1. AlVMoO7 [Pnma, No. 62]: DFT (r2SCAN) bulk modulus K 88 GPa
2. Sc2MgPt4Ga [R-3m]: DFT (r2SCAN) DOS(E_F) (with SOC) 0.44 per eV per atom
3. Cu(NH3)2Cl2 [Cmcm]: r²SCAN+rVV10 shifted to the HSE06 gap long-wavelength refractive index 1.75, ε_inf 3.08, index of refraction at 589 nm 1.80, long-wavelength Δn 0.135, optical birefringence at 589 nm 0.162, Abbe number V_d 21
4. NaPtPaS3 [Cmcm, No. 63]: DFT (r2SCAN) average volume per atom 22 Å³ per atom